Simulation summary

Q: What does r²SCAN give for O substituting for F (site 1 of 2) in In2ZrF6 in C2/m (1 in 18)?
A: The net spin moment of the cell is 1 μB and the largest spin moment on one atom is 0.130 μB.

Q: What does DD-RSH-CAM give for I substituting for Te in LiLuSTe in P3m1 (1 in 9) (remark: doubtful)?
A: The net spin moment of the cell is 1 μB.

Task: estimate the PBEsol+U result for Ti on the Gd site (Ti<sub>Gd</sub>) in M-GdTaO<sub>4</sub> (sublattice concentration 1/4).
Answer: net spin moment of the cell 22 μB and largest spin moment on one atom 6.847 μB

Task: estimate the PBEsol result for S on the Cl site (S<sub>Cl</sub>) in orthorhombic sodium chloride (NaCl) in Immm (+0.75% biaxial strain in the (110) plane, 1/16 doping).
Answer: net spin moment of the cell 0.998 μB and largest spin moment on one atom 0.479 μB